Formula	Case	Method	Remark	Result
hydroxylated α-cristobalite SiO2(101) with 4.9 single silanols per nm²	reaction O-H* + BBr3 → O-BBr2* + HBr (first ligand exchange), surface cell area 1.63 nm²	RPBE//r2SCAN+rVV10	r2SCAN+rVV10 missed its lab check on barriers	activation barrier (from the adsorbed state) 0.52 eV; transition-state energy (relative to the separated reactants) 0.67 eV; reverse barrier (from the adsorbed products) 0.94 eV; overall barrier (largest rise from any state to a later one, desorption included) 0.67 eV
the reaction AlBr* + H* → Al* + HBr* on Mo(321)	-	rev-vdW-DF2	this method missed its lab check; only an estimate, as no saddle converged	activation barrier from the separately adsorbed reactants 2.33 eV
corundum (alumina)	N in an interstitial position (N_i), charge +2, spin 1/2, about C1 symmetry, nucleus: Al with 6 O at 1.81 to 2.03 Å, 2.55 Å from the atom with the most spin	HSE	a lower, rearranged state exists; the isotropic part lacks core polarization	principal ²⁷Al hyperfine value (smallest in size) 24.8 MHz; principal ²⁷Al hyperfine value (middle in size) 25.2 MHz; principal ²⁷Al hyperfine value (largest in size) 33.1 MHz
amorphous indium gallium zinc oxide with an atomic ratio of In:Ga:Zn = 1:3:6	Ga atom (with a share of the trapped electrons; neighbours O at 1.86, 1.89 and 1.90 Å; nearest metal Ga at 2.51 Å; 1.67 Å from the defect) at an O vacancy (charge 0; the missing O was bonded to 1 In, 2 Ga and 1 Zn; nearest metals Ga at 1.7 Å, Ga at 1.7 Å, Zn at 1.8 Å, In at 2.7 Å and Ga at 3.2 Å)	LAK on r2SCAN geometries	such values missed their lab check; a learned potential made the glass	quadrupole coupling C_Q of ⁷¹Ga -10.5 MHz; field-gradient asymmetry η 0.75